{"formula": "BN", "sg": "F-43m", "case": "+1.5% uniaxial strain along [111]", "xc": "CHGNet 0.3.0 (machine-learned potential)", "energy relative to the unstrained cell [meV/atom]": 2.291, "uniaxial stress, positive in tension [GPa]": 8.670}
{"formula": "alpha-quartz SiO2", "sg": "P3221", "case": "-3% (0001) biaxial strain", "xc": "PET-MAD-S 1.6 (machine-learned potential)", "energy relative to the unstrained cell [meV/atom]": 6.645, "mean in-plane stress, positive in tension [GPa]": -2.941}